Simulation summary

- rutile-type CrO<sub>2</sub>, (001) slab, 5.8 Å thick layer: WC surface energy 1.54 J/m2
- Ba<sub>2</sub>LaO<sub>6</sub>Ru (R-3, rhombohedral): GGA-PBEsol lattice constant a 6.054 Å, lattice constant c 14.59 Å, density 6.570 g/cm³, mean distance to the nearest neighbour 2.156 Å, mean distance from Ba to its 12 nearest neighbours 3.022 Å
- Hf2GaSb3 (P-4m2), neutral Hf vacancy, 24-atom cell, from the pure elements: GGA-PBEsol formation energy 3.19 eV
- HfTiN2 (C2/m), (010) surface, 9.3 Å film: GGA-PBEsol density of states within about 0.2 eV of the Fermi level 0.391 states/eV per atom
- wurtzite CdTe (P63mc), (10-10) surface, 16.2 Å film: HSE06@PBE ionization potential 5.72 eV [experiment: CdTe (F-43m): ionisation energy 5.72 eV]
- HfZrZn (I4mm), (110) surface, 11.4 Å film: GGA-PBE work function 4.23 eV
- Se<sub>3</sub>TaTeW (P3m1, trigonal), neutral tellurium monovacancy, periodic cell with 24 atoms: vdW-DF-cx density of states within about 0.4 eV of the Fermi level 0.358 states/eV per atom
- Cd<sub>3</sub>Pd (Pm-3m, cubic), palladium-site cobalt, 1/8 substitution: GGA-PBEsol (remark: doubtful) net spin moment of the cell 0.618 μB, largest spin moment on one atom 0.770 μB
- GeLaPt<sub>2</sub>Si (Pmm2, orthorhombic), (010) slab, 10.8 Å thick layer: GGA-PBE computed band gap 0.00 eV
- BiSb3Te6, sheet: GGA-PBEsol electron affinity 4.34 eV
- 1T-Se<sub>2</sub>Sn, 2D sheet, 1 monolayer: r2SCAN+rVV10 (remark: doubtful: it includes the strain energy of another functional's geometry) formation energy -0.37 eV/atom
- CN<sub>3</sub>Nb<sub>3</sub>SiZr<sub>2</sub> (Cm, monoclinic): GGA-PBEsol lattice constant a 10.67 Å, lattice constant b 3.150 Å, lattice constant c 8.719 Å
- MgZn3O4 (Imm2), (100) surface, 8.6 Å film: GGA-PBEsol surface energy 1.19 J/m2
- Si<sub>4</sub>TaTi (F222, orthorhombic), (110) slab, 4.2 Å thick layer: PET-OMat-S (machine-learned potential) surface energy 1.75 J/m2
- ordered ZnS<sub>0.75</sub>Se<sub>0.25</sub> (P3m1, trigonal), (11-20) slab, 3.8 Å thick layer: PET-OMat-S (machine-learned potential) surface energy 0.27 J/m2
- ordered Al<sub>0.125</sub>In<sub>0.125</sub>Ga<sub>0.75</sub>N (P1, triclinic): GFN1-xTB (tight binding) volume 13.3 Å³/atom
- CHf<sub>3</sub>N<sub>3</sub>Zr (Cm, monoclinic): PET-MAD-S 1.6 (machine-learned potential) volume 12.0 Å³/atom
- CGeSi<sub>2</sub> (Cm, monoclinic): GGA-PBEsol volume 14.8 Å³/atom
- ordered In<sub>0.4</sub>Ga<sub>0.2</sub>Al<sub>0.4</sub>As (R3m, rhombohedral): GGA-PBEsol volume 24.9 Å³/atom
- HfNiGeSi (P21/m): PET-OMat-S (machine-learned potential) bulk modulus 128 GPa
- A15 CoV<sub>3</sub>: LDA density of states within about 0.4 eV of the Fermi level 1.036 states/eV per atom
- InP, (110) slab, 8.3 Å thick layer: LDA (remark: doubtful: it includes the strain energy of another functional's geometry) surface energy 0.81 J/m2 [experiment: surface energy 0.86 J/m² (single crystal, (110) face, indentation bend fracture)]
- AgReO4 (I41/a), (001) surface, 5.7 Å film: SevenNet-l3i5 (machine-learned potential) surface energy 0.12 J/m2
- BiNa<sub>2</sub>O<sub>6</sub>Ta (P4/mmm, tetragonal): GGA-PBE volume 13.6 Å³/atom
- NTiZr (Pmn2<sub>1</sub>, orthorhombic), (100) slab, 4.8 Å thick layer: LDA density of states within about 0.2 eV of the Fermi level 1.003 states/eV per atom
- ordered CsBr<sub>0.5</sub>I<sub>0.5</sub> (P4/mmm, tetragonal), (110) slab, 15.5 Å thick layer: r²SCAN ionization potential 5.33 eV
- Ag<sub>3</sub>GaLi<sub>4</sub>Mg<sub>8</sub> (Pm-3m, cubic): PET-MAD-S 1.6 (machine-learned potential) shear modulus (Hill average) 31.56 GPa, Young's modulus (Hill average) 77.11 GPa, highest zone-centre vibration of the computed cell 365.4 cm⁻¹, energy of mixing from LiMg2Ag and LiMg2Ga in the Fm-3m structure -9.727 meV/atom, Poisson's ratio (Hill average) 0.222, longitudinal speed of sound in a polycrystal 4.993 km/s
- BaMg<sub>2</sub>Tl (Fm-3m, cubic): GGA-PBEsol volume 27.8 Å³/atom
- IrRuSe<sub>4</sub> (P2<sub>1</sub>/c, monoclinic): LDA computed band gap 0.00 eV
- Mg4AsBr3Cl2 (P-62m, No. 189), copper dopant on a magnesium site (CuMg) (next to 2 As and 3 Br), 25% Cu-doped: PBEsol+U (remark: doubtful) net spin moment of the cell 0.200 μB, largest spin moment on one atom 0.055 μB
- CeS<sub>2</sub>Ti (R-3m, rhombohedral), (11-20) slab, 7.5 Å thick layer: GGA-PBEsol surface energy 1.11 J/m2
- Sn2CGe (R3m): RPBE (remark: doubtful: it includes the strain energy of another functional's geometry) formation energy 0.64 eV/atom